Calculated properties

r²SCAN predicts that Ba2AuIn (space group P21/m) has a minimum Au–In interatomic distance of 2.85 angstrom and a minimum Ba–Au interatomic distance of 3.36 angstrom.

r²SCAN gives monoclinic Ru₂Sr₂BP₂ (space group C2/m, monoclinic) a Bader partial charge averaged over Sr sites of 1.41 e, a Bader partial charge averaged over Ru sites of -0.40 e, a Bader partial charge averaged over B sites of -0.28 e and a Bader partial charge averaged over P sites of -0.86 e.

r²SCAN+rVV10 gives tetragonal ordered Rb₀.₅K₀.₅MgSb (space group P4mm, tetragonal) a ΔE_f of -0.73 eV per atom.

HSE predicts that CoSnAs (space group P21/c) has a theoretical band gap in the presence of spin-orbit coupling of 0.00 eV.